Calculated properties

We ran PBE+D3 on ordered Mg₀.₅Hg₀.₅S [P4̄m2] (biaxially strained by -1% in the (001) plane) and found that its volume per atom is 24.2 Å³ per atom. When the Ru-Ir compound RuIr [P3̄m1] is calculated with DFT (PBEsol), the volume per atom is 13.7 Å³ per atom.